Calculated properties

r2SCAN+rVV10 run on rhombohedral Cs6BiSbTe6 (R3m) finished: orientationally averaged effective hole mass (harmonic average) = 1.326 m_0
SG4 run on monoclinic Sc2TeSeCl2 (C2/c) (remark: doubtful) finished: orientationally averaged effective hole mass (harmonic average) = 0.424 m_0
DFT-r2SCAN run on triclinic MoWOsTe4 (P-1) finished: orientationally averaged effective hole mass (harmonic average) = 0.576 m_0, Mo2OsTe4–W2OsTe4 mixing energy (P-1 endmembers as reference) = -2.532 meV per atom
DFT-r2SCAN run on monoclinic Sn2SiTe3S (Cm) finished: orientationally averaged effective hole mass (harmonic average) = 0.230 m_0
HISS+SOC run on hexagonal SrNiO3 (P63/mmc) (remark: doubtful) finished: orientationally averaged effective hole mass (harmonic average) = 2.096 m_0
DFT-r2SCAN run on monoclinic PbMgAsO4F (C2/c) finished: orientationally averaged effective hole mass (harmonic average) = 1.853 m_0
SCAN run on Ge5Si (P21/m) finished: orientationally averaged effective hole mass (harmonic average) = 0.079 m_0
DFT-PBEsol run on monoclinic BaSrLi2Bi2Te6 (Pm) finished: orientationally averaged effective hole mass (harmonic average) = 0.619 m_0, BaLiBiTe3–SrLiBiTe3 mixing energy (P21/m endmembers as reference) = 2.284 meV per atom